DFT results

DFT (r2SCAN) predicts that cubic IrFe$_2$Si in P$\bar{4}$3m, No. 215 has a ΔH$_f$ of -0.39 eV per atom.
r2SCAN+U gives SrFe2O4 in P2/c a ΔH$_f$ of -2.09 eV per atom.